First-principles data

WRu in P4/mmm was studied in PBE, where its V/N equals 15.0 Å3/atom.

Within rVV10, NiGeSe₂ in P4mm is found to have a V/N of 22.1 Å3/atom.

Within SevenNet-0 (machine-learned potential), Cs2Ge2Cl3Br3 in Cm (-1.2% biaxial strain in the (001) plane) is found to have a V/N of 36.9 Å3/atom.

Li₅Mn₇O₁₂ in C2 was studied in PBE+U, where its V/N equals 9.8 Å3/atom.

KRbCd₂O₃ in R-3m was studied in LDA, where its V/N equals 25.0 Å3/atom.

Pb₂RuTaO₆ in P4/mmm (+2% axial strain in the [001] direction) was studied in MACE-MPA-0 (machine-learned potential), where its V/N equals 13.5 Å3/atom.

ordered Sc₀.₅Ga₀.₅N in R-3m was studied in PW91, where its V/N equals 10.7 Å3/atom.

Within r2SCAN, PbWO5 in Pmm2 (at 8 GPa) is found to have a V/N of 14.0 Å3/atom.

Hf2SiRuN4 in Pmmm was studied in PBE, where its V/N equals 10.7 Å3/atom.

ordered Si₀.₅Ge₀.₅ in P3m1 was studied in PBEsol, where its V/N equals 21.4 Å3/atom.

W₃Pt in Pm-3m was studied in EAM (force field), where its V/N equals 17.3 Å3/atom.

Within r2SCAN, Ti₂PtPdSi₄ in Pm (2.5 GPa) is found to have a V/N of 14.5 Å3/atom.

Within PBEsol, TaNbS₅ in Pmm2 (remark: doubtful: it relaxed to a cell whose proportions differ from the given one's by over 8%) is found to have a V/N of 26.8 Å3/atom.

Within PBE, VTiNbO6 in Cm is found to have a V/N of 11.7 Å3/atom.

Within PET-OMat-S (machine-learned potential), Sr2Ag2SiGe in Pmm2 (remark: doubtful: it relaxed to a cell whose proportions differ from the given one's by over 8%) is found to have a V/N of 25.4 Å3/atom.

BaCuTeF in P4/nmm was studied in WC, where its V/N equals 22.2 Å3/atom.